Q: What does r2SCAN meta-GGA give for Tl2TeCl4IBr (I4)?
A: The energy of formation is -0.88 eV/atom.